DFT results

Compound	Space group	Case	Functional	Remark	Highest optical phonon frequency at Γ [cm^-1]	lab value
CoSb2-type iridium dinitride	-	-	DFT (PBEsol)	without LO-TO splitting	882	-
IrMoNbZr	F-43m	-	DFT (PBEsol)	without LO-TO splitting	221	-
CuAg2Mo2	I4mm	at 4 GPa	DFT (PBEsol)	without LO-TO splitting	239	-
Al4As3Sb	Amm2	-	r2SCAN meta-GGA	without LO-TO splitting	381	-
Y5SbP4	Immm	+2.25% shear strain between [010] and [001]	SevenNet-0 (machine-learned potential)	without LO-TO splitting	294	-
GePb3C3Sn	R3m	-	PET-OMAD-S (machine-learned potential)	without LO-TO splitting	591	-
Zn4Cd2MgO7	Cm	-0.5% biaxial strain in the (001) plane	HSE06 hybrid DFT	without LO-TO splitting	563	-
Pb5Si3	Pm	-	DFT (PBEsol)	without LO-TO splitting	292	-
Cr2SiMoC4	P3m1	on the lattice of Ti2SiMoC4	DFT (PBEsol)	without LO-TO splitting	669	-
RbIO3 (rubidium iodate)	Pmn21	on the lattice of CsIO3	PBE0-1/3+SOC	without LO-TO splitting	849	-
cubic diamond (carbon)	-	+3% shear strain between [110] and [001]	DFT (PBEsol)	without LO-TO splitting	1345	unstrained C (diamond, Fd-3m): highest zone-centre phonon = 1332 cm⁻¹ (single crystal, T2g, Raman)
In3MgBa2	Cm	-	DFT (PBEsol)	without LO-TO splitting	216	-